PbZrO3 (P4mm), +0.75% biaxial strain parallel to (001) by PBEsol → computed smallest direct gap 2.522 eV
wurtzite CuI (P63mc), +2% uniaxial strain along [0001] by MS2 → computed smallest direct gap 1.403 eV [experiment: unstrained CuI (zincblende, F-43m): band gap 3.12 eV (4 K, exciton absorption series)]